Calculated properties

β-Si₃N₄(0001) terminated with 6.0 NH₂ and 6.0 NH groups per nm², reaction N-H* + N-AlMe(OiPr)* → (N)2Al(OiPr)* + CH4 (later ligand exchange; following N-H* + AlMe2(OiPr) → N-AlMe(OiPr)* + CH4; the grafted Al is bonded to one N and two NH2 of the surface), cell area 1.50 nm²
functional: transition-state theory on HSE06-D3(BJ)//r2SCAN+rVV10 with a ωB97M-V cluster correction
remark: r2SCAN+rVV10 missed its lab check on barriers; a higher saddle may lie on the way; other bonds change too
log10 of the rate constant of crossing the barrier in s⁻¹ (100 °C): -1.6
log10 of the rate constant of crossing the barrier in s⁻¹ (200 °C): 1.6
log10 of the rate constant of crossing the barrier in s⁻¹ (300 °C): 3.6
log10 of the rate constant of crossing the barrier in s⁻¹ (400 °C): 5.1

α-cristobalite SiO2(101) with 4.9 single silanols per nm², reaction O-SiH(OH)2* + H2O → O-Si(OH)3* + H2 (co-reactant's ligand exchange; following O-H* + SiH(NMe2)3 → O-SiH(NMe2)2* + HNMe2 and then O-SiH(NMe2)2* + H2O → O-SiH(NMe2)(OH)* + HNMe2 and then O-SiH(NMe2)(OH)* + H2O → O-SiH(OH)2* + HNMe2; the grafted Si is bonded to one O of the surface), 1.63 nm² cell
functional: transition-state theory on HSE06-D3(BJ)//r2SCAN+rVV10 with a ωB97M-V cluster correction
remark: r2SCAN+rVV10 missed its lab check on barriers; a higher saddle may lie on the way
log10 of the rate constant of crossing the barrier in s⁻¹ (from the adsorbed state, 300 °C): -3.8
log10 of the rate constant of crossing the barrier in s⁻¹ (from the adsorbed state, 400 °C): -1.4